Computed values

SiH3CH3* → CH3* + SiH3* on tetragonal WSi2(112) (Si-terminated) with 18.5 W/nm² preadsorbed, in-plane cell area 1.24 nm²
functional: harmonic transition-state theory on optB88-vdW//rev-vdW-DF2
remark: the same calculation in rev-vdW-DF2 missed its lab check on clean surfaces' barriers; an adsorbed state may be short-lived; the layer is metastable; only an estimate, as no saddle converged; further bonds break past the saddle
log10 of the reverse rate constant in s⁻¹ at 300 °C, per site at unit coverages: 4.4

α-Al2O3 (R-3c), Mo on Al's site, net spin 2 μB at charge -1 and 1 μB at charge -2
functional: HISS
remark: such barriers missed their lab check, and real ones can be far lower
classical barrier for electron capture at charge state -1 (configuration-coordinate diagram): 0.03 eV
Marcus activation energy for electron capture by the defect in charge state -1: 0.03 eV

first transition state in the aqueous oxidation of the Si-H bond of Si(OH)3-H by peracetic acid with HF, 3 further explicit waters, etchant at 1 mol/L, its parts already together, multistep oxidation; at this point: Si-O forms and 2 H transfers
functional: B3LYP-D4/C-PCM
Si–H(leaving group) distance: 1.470 Å
magnitude of the imaginary wavenumber: 247 cm⁻¹
forming Si–O bond distance: 2.172 Å
attack angle relative to the bond to the leaving group: 81 °

the gas-phase dissociation Co(CO)2(NO)(NMe3)⁺ → Co(CO)(NO)(NMe3) + CO⁺
functional: ωB97M-V//ωB97X-D3(BJ)
remark: not checked against measurements; spin-contaminated
0 K dissociation energy: 8.75 eV

amorphous indium gallium zinc oxide with an atomic ratio of In:Ga:Zn = 2:1:1, O atom (neighbours Ga at 1.91 Å (which has 4 O), In at 2.21 Å (5 O), In at 2.22 Å (6 O), In at 2.29 Å (6 O); 3.23 Å from the defect) at an O vacancy holding one H (charge 0; as H on metal; the missing O was bonded to 2 In and 1 Ga; nearest metals In at 1.7 Å, Ga at 2.0 Å, In at 2.2 Å, Zn at 3.8 Å and In at 3.9 Å)
functional: HSE06 on r²SCAN geometries
remark: a learned potential made the glass; it may ionize in a larger cell; this form is never the stable one in HSE06
Ns↑ − Ns↓ in the atom's PAW sphere: 0.009 electrons
p-electron spin moment of the atom within its PAW sphere: 0.065 electrons

reaction of H2O2 with YCl2(H2O)–OY(OH)2(H2O) (model compound for Y2O3) in water that cleaves the Y–O linkage but not the reagent's O–O bond, microsolvated by 3 extra waters, 1 mol/L etchant, metal binds the entering ligand first
functional: LC-ωPBE-D3(BJ)/SMD//B3LYP-D4
remark: this method missed its lab check; the metal has fewer neighbors than in many solids, so may react far more easily than its film; the metal may hold too few waters; ωB97M-V's barriers on metals are below measured ones; forms with a further bridge, which can be much lower, were left out
Gibbs free energy barrier at 25 °C (largest rise from the reactants or any preceding minimum): 42.8 kJ mol⁻¹
log10 of the per-bond transition state theory rate in s⁻¹ at 25 °C in 1 M etchant: 5.3

Si(100)-(2×1) surface with every surface dimer terminated by one Cl per atom, etch step (*Si)2(*SiCl)SiCl + F(g) → (*Si)2SiClF + *SiCl• (F• breaking the Si-Si dimer bond), surface area of 1.18 nm² per cell
functional: r²SCAN+rVV10
remark: not checked against measurements
reaction energy relative to the separated reactants: -3.79 eV

hexagonal La2O3 (P-3m1), Al on La's site next to N on O's site, charge +2, spin 1/2, on the O site with 4 La at a mean 2.39 Å, about C1 symmetry, nucleus: La with 7 O at 2.39 to 2.75 Å, 5.42 Å from the atom with the most spin
functional: HSE06
remark: the isotropic part lacks core polarization
principal ¹³⁹La hyperfine coupling of smallest magnitude: 3.84 MHz
¹³⁹La A-tensor principal component (intermediate in magnitude): 3.92 MHz
principal ¹³⁹La hyperfine coupling of largest magnitude: 7.53 MHz

Si0.5Ge0.5(100) with Si–OH and Ge–H on every dimer, alternating sides along the dimer row, B atom (bonded to 3 F, and to O of the surface) of intact adsorbed BF3, surface coverage 0.82 nm⁻²
functional: r²SCAN ΔSCF on r²SCAN+rVV10 geometries
remark: not checked against measurements; one random arrangement of the alloy
EB(B 1s) − EB(B 1s of B bonded to 3 F in gas-phase BF3): -3.76 eV
initial-state part of BE(B 1s) − BE(1s of B bonded to 3 F in BF3 gas): -1.09 eV
final-state effect on the B 1s core-electron binding energy shift from B bonded to 3 F in gaseous BF3: -2.67 eV

iridium interstitial in amorphous hydrogenated silicon, 10 at.% hydrogen, charge state +1, averaged over the lowest-energy site in each cell
functional: r²SCAN
remark: this method missed its lab check; a learned potential made the glass
nearest-neighbour distance from Ir: 2.33 Å

fluorinated wurtzite ZnO(10-10) slab with 11.9 F per nm² of surface, etch step HBr(g) → Br (on 2 Zn) + H (on 1 O), with the surface's O-Zn formed, and F-Zn and O-Zn parted (HBr splitting its H-Br bond, starting over Zn and O), simulation cell of 1.34 nm²
functional: r²SCAN+rVV10
remark: the surface is metastable, as it has a lower form; charges from the smooth valence density
total Bader charge Q of the gas-derived atoms in the adsorbed-product structure: 0.12 e

Al2O3/4H-SiC(0001) interface, Al atom (bonded to 2 O at 1.77 to 1.79 Å, 1 C at 1.97 Å and 1 Al at 2.59 Å; 2.0 Å from the defect's centre; 1.1 Å into the amorphous Al2O3 from the interface at the C face (000-1) of 4H-SiC) at an O vacancy (charge -1; spin moment 1 μB; 1.8 Å into the amorphous Al2O3 from the interface at the C face (000-1) of 4H-SiC) in a stack
functional: PBEsol ΔSCF on HSE06 geometries
remark: atoms' shifts narrowly missed their lab check; one small model of the interface; the frozen core made Al's shifts 12% off in test molecules
initial-state term of ΔEB(Al 2p) relative to the same atom in the defect-free model: -0.77 eV
screening part of the defect-induced Al 2p core-level shift (same atom, with vs. without the defect): -0.59 eV

product complex of the gas-phase ligand exchange WOF4 + Al(N(CH3)2)3 → WO(N(CH3)2)F3 + Al(N(CH3)2)2F, spin multiplicity 1
functional: r²SCAN-D4//ωB97X-D3(BJ)
remark: not checked against measurements
relative enthalpy ΔH at 298 K (isolated reactants taken as zero): -218.1 kJ mol⁻¹

MgO, interstitial S (S_i) diffusion, path: the lowest for long-range travel within one plane, charge +2
functional: HSE06
remark: a rival form or path lies close; not checked against measurements
lowest eigenvalue of the saddle-point elastic dipole tensor relative to the orientation-averaged ground state (positive for lattice expansion): -17.5 eV
second-largest eigenvalue of the migration dipole tensor P_sad − ⟨Pgs⟩, ground state averaged over its orientations, positive sign for dilation: -1.0 eV
max. principal value of the migration dipole tensor, transition state minus orientational average of the ground state (> 0 for expansion): 10.1 eV

reaction SiH3N(CH3)2* → N(CH3)2* + SiH3* on Si-terminated PtSi(011) (axes b < a < c) precovered with 3.8 CH3 per nm², in-plane cell area 1.58 nm²
functional: optB88-vdW//rev-vdW-DF2
remark: the same calculation in rev-vdW-DF2 missed its lab check on clean surfaces' barriers; any barrier to entering the layer is left out
transition-state energy relative to the gas-phase reactant: -0.69 eV

Pt (Fm-3m), cobalt as a solute on the (111) face, substitutional Co in the Pt edge row of a close-packed step (type B, triangular microfacet), Co–Co spacing 8.3 Å along the step, unreconstructed vicinal (332) with 12.8 Å terraces
functional: GGA-PBEsol
magnetic moment on the Co atom: 2.1 μ_B

HfZrO4 (Pc), Sr-on-Hf substitution next to a missing O atom, polar orthorhombic phase, Hf and Zr in alternate (001) planes, charge -1, spin 1/2, on the O site with 2 Hf and 1 Zr at a mean 2.11 Å, about C1 symmetry, nucleus: Zr with 6 O at 2.03 to 2.24 Å, with the most spin
functional: r²SCAN on HSE06 geometries
remark: the isotropic part is numerically unsure by about 3 MHz; the isotropic part lacks core polarization; in a test radical the isotropic part was over 25% off the all-electron value
⁹¹Zr isotropic hyperfine coupling constant: -102 MHz

amorphous indium gallium zinc oxide with an atomic ratio of In:Ga:Zn = 3:2:1, O atom (bonded to 3 Ga; 3.90 Å from the defect) at interstitial H (charge +1; as a hydroxyl; nearest metals Ga at 2.4 Å, Zn at 2.7 Å, In at 2.7 Å, Ga at 2.8 Å and In at 3.2 Å)
functional: HSE06 on r²SCAN geometries
remark: such values missed their lab check; a learned potential made the glass
C_Q(¹⁷O): 5.16 MHz

initially bare TiN(100), then modified (N replaced by 3 Cl: 2.8 per nm²), recoil ejection of Cl from the surface, kick along the outward normal to the Cl atom, which has 3 Cl-Ti bonds to the surface and lies 1.02 Å below the highest atom, 0.71 nm² cell at 0 K, one trajectory after a recoil of 5.088 eV
functional: r²SCAN molecular dynamics
remark: the fragment may still share charge with the slab where its flight was stopped
max. Cl restoring force: 1.98 eV/Å
upward shift of the chlorine atom where the force is largest: 0.78 Å
trajectory angle to the surface normal upon detachment of the chlorine: 15 °
tangential kinetic energy of the chlorine atom as it breaks free of the surface: 0.07 eV
kinetic energy Ek of the slab as the chlorine atom comes free of the surface: 0.14 eV
max atomic displacement (slab atoms, at the time of Cl escape): 0.18 Å

surface-hydroxylated m-ZrO2(001) having 7.5 bridging hydroxyls (OH) per nm² and then taking up 3.7 HF/nm², surface area of 1.07 nm² per cell
functional: HSE06//r²SCAN+rVV10
surface-modification-induced change in vacuum level relative to the electrostatic potential at the slab center: 0.33 eV

single-layer CuYP2Se6 with the CuInP2S6 structure, uniform polarization reversal at fixed lattice, starting with the dipole pointing up, s is the path length over all atoms
functional: r²SCAN+rVV10
remark: not checked against measurements
height of the mobile cation above the layer's middle at s = 0.23 Å: 0.98 Å
height of the mobile cation above the layer's middle at s = 0.48 Å: 0.79 Å
height of the mobile cation above the layer's middle at s = 0.69 Å: 0.66 Å
height of the mobile cation above the layer's middle at s = 1.04 Å: 0.43 Å
height of the mobile cation above the layer's middle at s = 1.5 Å: 0.17 Å
height of the mobile cation above the layer's middle at s = 1.8 Å: 0.00 Å

ZnSe, B-on-Zn substitution, charge state +1
functional: PBEsol (partly with r²SCAN force constants) + T-matrix
remark: not checked against measurements; the defect's scattering is probably a little low; a charged defect's resonance can depend on the cell's size
lowest resonant phonon-scattering frequency, sharp or broad, from the scattering phase shifts: 3.0 THz

hydrogen interstitial (H_i) in a-In-Sn-Zn-O with In:Sn:Zn = 4:1:1, independent structural model 4 with 150 atoms
functional: HISS + transition-state theory with r²SCAN prefactors
remark: a learned potential made the glass; the activation energy is too high, to judge by measurements on In-Ga-Zn oxides
activation energy for defect diffusion (charge +1, 100–400 °C): 1.19 eV
log10 of the diffusion prefactor in cm²/s (charge +1, 100 to 400 °C): -1.5

CH3C(O)2CHC(CH3)O* + O* -> CH3C(O)2CHC(CH2)O* + OH* on Ir (100)
functional: harmonic transition-state theory on r²SCAN+rVV10//rev-vdW-DF2
remark: the same calculation in rev-vdW-DF2 missed its lab check on barriers
log10 of the forward rate constant in s⁻¹ at 200 °C, per site at unit coverages: 4.0
log10 of the forward rate constant in s⁻¹ at 300 °C, per site at unit coverages: 5.6
log10 of the forward rate constant in s⁻¹ at 400 °C, per site at unit coverages: 6.7
log10 of the reverse rate constant in s⁻¹ at 300 °C, per site at unit coverages: -1.7